{"formula": "Cu(111) + 18.2 O/nm² (adsorbed on the bare surface)", "case": "0.66 nm² cell", "xc": "RPBE//r2SCAN+rVV10", "remark": "a rebuilt layer, which a real surface needn't reach; r2SCAN+rVV10 missed its lab check on level shifts; r2SCAN+rVV10's magnetism here may be an artefact", "work function (WF) [eV]": 4.81, "ΔWF vs. unmodified surface [eV]": 0.15}
{"formula": "NH2/NH-terminated amorphous Si3N4 (4.3 NH2/nm², 4.3 NH/nm²)", "case": "reaction [C5H7O2]* + MoO2Cl2 → Cl* + [C5H7O2]MoO2Cl at a full inhibitor layer of acetylacetone (enol) (bound by Hacac + NH2* → C5H7O2* + NH3; 3.4 per nm²), less one molecule per cell,, 1.16 nm² cell", "xc": "r2SCAN+rVV10", "remark": "one patch of a glass that a learned potential made; the slab has a lower form", "Bader charge of the reacting Si atom at the transition state [e]": 3.10, "Bader charge of the reacting O atom at the transition state [e]": -1.28, "Bader charge of the reacting Mo atom at the transition state [e]": 2.56, "Bader charge of the reacting Cl atom at the transition state [e]": -0.65}
{"formula": "In-Ga-Zn oxide (amorphous, 2:2:1 metal atomic ratio)", "case": "O atom (bonded to 2 In and 1 Ga; 3.37 Å from the defect) at interstitial H (charge +1; as a hydroxyl; nearest metals In at 2.4 Å, In at 2.6 Å, Ga at 2.7 Å, In at 3.1 Å and In at 3.3 Å)", "xc": "r²SCAN", "remark": "not checked against measurements; a learned potential made the glass; includes a lasting rearrangement of the glass; without the cell's charged background, about 0.2 eV higher per unit of positive charge; with the core hole its sign may differ", "O 1s XPS binding energy shift (initial-state approximation) referenced to the mean of all O sites in the defect-free film [eV]": 0.10, "O 1s BE shift (initial state only, same atom, defective minus pristine) [eV]": 0.10}
{"formula": "hydroxylated wurtzite ZnO(0001), with 5.6 bridging OH per nm²", "case": "surface O atom (bonded to H and Zn, and to Zr of the adsorbate; donating an H bond to O; 0.6 Å above the adsorbate-free surface's top heavy atom) beside the adsorbed product of the step O-H* + ZrCl4 → O-ZrCl3* + HCl, coverage 0.92 per nm²", "xc": "r2SCAN+rVV10", "remark": "the slab has an unscreened polarization field; the product may have lower forms", "d_O-H [Å]": 1.01, "d_O-Zn [Å]": 2.00, "r(O_surf–Zr_ads) [Å]": 2.05, "H···O distance of the donated hydrogen bond [Å]": 1.61}